{"formula": "Ba2Lu2O5", "sg": "Ima2", "xc": "DFT-r2SCAN", "longest center-to-vertex distance in the Ba coordination polyhedron [Å]": 2.946}